Simulation summary

Task: estimate the HSE06 result for TiSn3O8 (Immm, orthorhombic).
Answer: average nearest-neighbor distance around Ti (CN = 6) 1.975 Å

Task: estimate the r2SCAN result for Mg4ZrTiO8 (P-1, triclinic).
Answer: average nearest-neighbor distance around Ti (CN = 6) 2.004 Å

Q: What does r2SCAN give for Co2ZrTi2Ge4 (C2/m, monoclinic)?
A: The average nearest-neighbor distance around Ti (CN = 6) is 2.718 Å and the average nearest-neighbor distance around Zr (CN = 6) is 2.778 Å.

Q: What does r2SCAN give for Ta4Nb4HfTiC10 (P2/m)?
A: The average nearest-neighbor distance around Ti (CN = 6) is 2.224 Å and the average nearest-neighbor distance around Hf (CN = 6) is 2.264 Å.

Q: What does r2SCAN give for Hf3Ti3Mo2N8 (P2/m, monoclinic)?
A: The average nearest-neighbor distance around Ti (CN = 6) is 2.172 Å and the average nearest-neighbor distance around Hf (CN = 6) is 2.191 Å.

Task: estimate the r2SCAN result for Li4ZrTiO6 (C2, monoclinic).
Answer: average nearest-neighbor distance around Ti (CN = 6) 1.979 Å and average nearest-neighbor distance around Zr (CN = 6) 2.090 Å

Task: estimate the HSE06+D3 result for HfTi2S3Se3 (Cm).
Answer: average nearest-neighbor distance around Ti (CN = 6) 2.486 Å

Task: estimate the HSE06 result for Ca2TiSiSe2O12 (C2, monoclinic).
Answer: average nearest-neighbor distance around Ti (CN = 6) 1.938 Å and average nearest-neighbor distance around Si (CN = 6) 1.788 Å

Task: estimate the r2SCAN result for ZrTi2Ni4Ge4 (Imm2).
Answer: average nearest-neighbor distance around Ti (CN = 6) 2.729 Å

Task: estimate the HSE06 result for Mg2ZrTiO6 (P21/c, monoclinic).
Answer: average nearest-neighbor distance around Ti (CN = 6) 1.959 Å and average nearest-neighbor distance around Zr (CN = 6) 2.083 Å